| formula | symmetry | case | functional | remark | result |
|---|---|---|---|---|---|
| I2Mo2Te | Cmcm | - | DFT-HSE06 | - | calculated E_g 0.85 eV |
| Co2La2O8SrTh | P4/mmm | (101) slab | DFT-r2SCAN | - | specific surface energy 1.00 J/m2 |
| Ag7AlHg4Se8Sn3TcTe8 | P1 | (1-11) slab | r2SCAN+rVV10 | perhaps lowered by a distortion | specific surface energy 0.44 J/m2 |
| Al4Fe3 | C2/m | (10-1) slab | DFT-r2SCAN | - | work function Φ 4.33 eV |
| Ca2HfO4 | Pbca | - | DFT-HSE06 | - | calculated E_g 6.08 eV |
| pyrochlore-type O7Pm2Zr2 | - | - | DFT-r2SCAN | - | formation enthalpy -3.78 eV/atom |
| MgZn2O3 | P21/c | (010) surface | DFT-r2SCAN | - | specific surface energy 0.88 J/m2 |
| La7RhTi7NbSb8O48 | P3 | - | DFT-r2SCAN | the magnetic order is undecided | net spin moment 0.04 μ_B/atom |